Simulation summary

antiperovskite InCo3N | HSE06 | net magnetization: 0.62 μ_B/atom
YLuCu4O8 (I-4) | AM05 (remark: doubtful: the run may have ended in a false, metastable or unconverged electronic or spin state) | net magnetization: 0.00 μ_B/atom
Mn2Co5RhAl8 (I4/mmm) | PBEsol | net magnetization: 0.21 μ_B/atom
(001)-oriented Co2Pt surface (I41/amd), 5.5 Å film | N12 (remark: doubtful) | net magnetization: 1.33 μ_B/atom
HfNi8 (I4/mmm), (100) surface, 7.6 Å film | MS1 | net magnetization: 0.55 μ_B/atom
(11-20)-oriented CsCrSe2 surface (R-3m), 9.6 Å film | PBEsol | net magnetization: 0.75 μ_B/atom
Pd2Ni (I4/mmm), (100) surface, 5.4 Å film | optB88-vdW | net magnetization: 0.53 μ_B/atom
CuFeSb, (100)-oriented slab, about 8 Å thick, with Mn for the outermost Cu | PBEsol | net magnetization: 1.28 μ_B/atom
YFe4Sn6, (001)-oriented slab, about 9 Å thick (on the ordered crystal's own axes), with Si for the outermost Sn | HSE06 | net magnetization: 0.90 μ_B/atom
FePdNi4 (C2/m), (110) surface, 12.8 Å film | HSE06 | net magnetization: 1.17 μ_B/atom
(110)-oriented MnFe2Ge surface (Fm-3m), 7.9 Å film | PBEsol (remark: doubtful) | net magnetization: 0.39 μ_B/atom
(10-10)-oriented Fe3Al2Si surface (P63/mmc), 12.4 Å film | HSE06 | net magnetization: 1.15 μ_B/atom